| compound | space group | case | theory | remark | substitution energy E_sub [eV] |
|---|---|---|---|---|---|
| MgAu8Al2 | P-1 | Ga substituting for Al, 1 in 6 | PET-MAD-S 1.6 (machine-learned potential) | - | 0.61 |
| WMoSSe3 | - | substitutional niobium on the tungsten site (Nb_W) in a sheet, on 1 of 6 sublattice sites | HSE06 hybrid DFT | - | -0.77 |
| chalcopyrite AISe | I-42d | substitutional gallium on the indium site (Ga_In), on 1 of 10 sublattice sites | GGA-PBEsol | - | -0.13 |
| ruthenium(VI) oxide | P6322 | substitutional sulfur on the oxygen site (S_O), on 1 of 18 sublattice sites | HSE06 hybrid DFT | doubtful: it includes the strain energy of another functional's geometry | -0.30 |
| Y4CoCu3 | Pmm2 | Mn substituting for Co, 1 in 4 | PET-OMat-S (machine-learned potential) | - | 0.78 |
| FeCo8Ni | Pm | Ag substituting for Fe, 1 in 4 | GGA-PBEsol | - | 1.34 |
| europium hydride bromide | P4/nmm | substitutional selenium on the bromine site (Se_Br), on 1 of 8 sublattice sites | GGA-PBEsol | - | 0.17 |
| dizirconium silicide | I4/mcm | substitutional iridium on the zirconium site (Ir_Zr), on 1 of 16 sublattice sites | MACE-MPA-0 (machine-learned potential) | - | 0.66 |